DFT results

crystal; functional; result
oxygen on a monolayer of Pt on Ir on Pd(111) at +0.5% strain; the mean of r2SCAN and BEEF-vdW; "energy of adsorption of oxygen at 1/4 ML surface coverage -1.02 eV; E_ads(O) from 1/4 to 1/2 ML -0.533 eV; adsorption energy of oxygen on increasing the coverage from 1/2 to 1 ML 0.362 eV; out-of-plane O vibration frequency at 1/4 monolayer 443 cm⁻¹; swap energy of the two topmost layers of the oxygen-covered surface -0.24 eV atom⁻¹"
atomic oxygen on a Co monolayer on Ni/Co(0001) at a strain of +1%; the mean of r2SCAN and BEEF-vdW; "energy of adsorption of oxygen at 1/4 ML surface coverage -2.77 eV; E_ads(O) from 1/4 to 1/2 ML -1.75 eV; Δφ(θ = 1/4 ML) 0.49 eV; out-of-plane O vibration frequency at 1/4 monolayer 477 cm⁻¹; swap energy of the two topmost layers of the oxygen-covered surface 0.11 eV atom⁻¹"
O-covered Ni(111) under a strain of -2.5%; the mean of r2SCAN and BEEF-vdW; "energy of adsorption of oxygen at 1/4 ML surface coverage -2.25 eV; E_ads(O) from 1/4 to 1/2 ML -1.09 eV; adsorption energy of oxygen on increasing the coverage from 1/2 to 1 ML 0.585 eV; Δφ(θ = 1/4 ML) 0.94 eV; out-of-plane O vibration frequency at 1/4 monolayer 529 cm⁻¹; swap energy of the two topmost layers of the oxygen-covered surface 0.00 eV atom⁻¹"
oxygen on Cu(111); RPA (VASP); "energy of adsorption of oxygen at 1/4 ML surface coverage -1.66 eV; E_ads(O) from 1/4 to 1/2 ML -0.136 eV; adsorption energy of oxygen on increasing the coverage from 1/2 to 1 ML 1.21 eV"
oxygen on Nb(110); r2SCAN (VASP); "energy of adsorption of oxygen at 1/4 ML surface coverage -5.14 eV; E_ads(O) from 1/4 to 1/2 ML -4.89 eV; Δφ(θ = 1/4 ML) -0.15 eV; out-of-plane O vibration frequency at 1/4 monolayer 481 cm⁻¹"
chemisorbed O on 1 ML of Os on Ag-covered Pd(111); PET-MAD (a learned potential); "energy of adsorption of oxygen at 1/4 ML surface coverage -4.57 eV; E_ads(O) from 1/4 to 1/2 ML -3.66 eV; adsorption energy of oxygen on increasing the coverage from 1/2 to 1 ML -2.92 eV; out-of-plane O vibration frequency at 1/4 monolayer 529 cm⁻¹"
oxygen adsorbed on Rh(111); r2SCAN (our DFT code); "energy of adsorption of oxygen at 1/4 ML surface coverage -1.96 eV; E_ads(O) from 1/4 to 1/2 ML -1.56 eV; adsorption energy of oxygen on increasing the coverage from 1/2 to 1 ML -0.744 eV; Δφ(θ = 1/4 ML) 0.70 eV; out-of-plane O vibration frequency at 1/4 monolayer 483 cm⁻¹"
O-covered Th(111) under a strain of -1%; PET-MAD (a learned potential, free layers: 1); "energy of adsorption of oxygen at 1/4 ML surface coverage -6.22 eV; E_ads(O) from 1/4 to 1/2 ML -6.31 eV; adsorption energy of oxygen on increasing the coverage from 1/2 to 1 ML -6.43 eV; out-of-plane O vibration frequency at 1/4 monolayer 366 cm⁻¹"
O-covered Fe(110) under a strain of +0.5%; the mean of r2SCAN and BEEF-vdW; "energy of adsorption of oxygen at 1/4 ML surface coverage -3.43 eV; E_ads(O) from 1/4 to 1/2 ML -2.28 eV; adsorption energy of oxygen on increasing the coverage from 1/2 to 1 ML -1.36 eV; Δφ(θ = 1/4 ML) 0.51 eV; out-of-plane O vibration frequency at 1/4 monolayer 479 cm⁻¹; swap energy of the two topmost layers of the oxygen-covered surface 0.00 eV atom⁻¹"
oxygen adsorbed on a single atomic layer of zinc on aluminum (111); PET-MAD (a learned potential); "energy of adsorption of oxygen at 1/4 ML surface coverage -3.52 eV; E_ads(O) from 1/4 to 1/2 ML -3.17 eV; adsorption energy of oxygen on increasing the coverage from 1/2 to 1 ML -1.30 eV; out-of-plane O vibration frequency at 1/4 monolayer 286 cm⁻¹"
atomic oxygen on the Co monolayer supported on Os(0001) at a strain of -4.8%; BEEF-vdW (Quantum ESPRESSO); "energy of adsorption of oxygen at 1/4 ML surface coverage -2.85 eV; E_ads(O) from 1/4 to 1/2 ML -1.93 eV; adsorption energy of oxygen on increasing the coverage from 1/2 to 1 ML -1.29 eV; Δφ(θ = 1/4 ML) 0.80 eV"
oxygen on Y(0001); BEEF-vdW (VASP); "energy of adsorption of oxygen at 1/4 ML surface coverage -6.01 eV; Δφ(θ = 1/4 ML) 0.19 eV; out-of-plane O vibration frequency at 1/4 monolayer 183 cm⁻¹"
oxygen adsorbed on Ti(0001); BEEF-vdW (VASP); "energy of adsorption of oxygen at 1/4 ML surface coverage -5.74 eV; Δφ(θ = 1/4 ML) -0.04 eV; out-of-plane O vibration frequency at 1/4 monolayer 452 cm⁻¹"
oxygen on a monolayer of Ru on Pd on Ru(0001) at +4% strain; HSE06 (our DFT code, free layers: 2, layers: 4); "energy of adsorption of oxygen at 1/4 ML surface coverage -3.81 eV; E_ads(O) from 1/4 to 1/2 ML -2.90 eV; adsorption energy of oxygen on increasing the coverage from 1/2 to 1 ML -2.33 eV; Δφ(θ = 1/4 ML) 0.21 eV"
oxygen adsorbed on a single atomic layer of nickel over zinc on copper (111) subjected to -2% strain; the mean of r2SCAN and BEEF-vdW; "energy of adsorption of oxygen at 1/4 ML surface coverage -2.29 eV; E_ads(O) from 1/4 to 1/2 ML -1.45 eV; adsorption energy of oxygen on increasing the coverage from 1/2 to 1 ML 0.185 eV; Δφ(θ = 1/4 ML) 0.52 eV; out-of-plane O vibration frequency at 1/4 monolayer 493 cm⁻¹; swap energy of the two topmost layers of the oxygen-covered surface -0.005 eV atom⁻¹"
atomic oxygen on the Ir monolayer supported on Ag(111) at a strain of +3%; BEEF-vdW (Quantum ESPRESSO); "energy of adsorption of oxygen at 1/4 ML surface coverage -3.53 eV; E_ads(O) from 1/4 to 1/2 ML -2.02 eV; adsorption energy of oxygen on increasing the coverage from 1/2 to 1 ML -1.61 eV; Δφ(θ = 1/4 ML) -0.27 eV; out-of-plane O vibration frequency at 1/4 monolayer 271 cm⁻¹"